DFT results

DFT (PBE) run on HfTi3O8 in Immm, +1% uniaxial strain along [010] finished: largest Hf–ligand distance in the first coordination shell = 2.102 Å, average lateral strain = -0.103 %
LDA+SOC run on Al4SbAs3 in P-43m, -0.75% biaxial strain in the (001) plane finished: E_strain = 0.874 meV atom⁻¹, average in-plane stress (σxx + σyy)/2 (tensile > 0) = -0.793 GPa
DFT (PBE) run on Cu2AuAl in F-43m finished: electronic DOS in a window of about ±0.2 eV centered on the Fermi energy = 0.270 states/eV per atom, mean Fermi speed = 12.10 10⁵ m/s
RPBE run on CaMg2Bi2 in P-3m1 (remark: without LO-TO splitting) finished: highest phonon wavenumber at q = 0 (without LO–TO splitting) = 230 cm⁻¹